Simulation summary

Formula; Space group; Theory; E_f [eV/atom]
CaTeF6; Fm-3m; r2SCAN+rVV10; -2.89
trigonal SrCd₂As₂; P3̄m1, no. 164; r2SCAN+rVV10; -0.78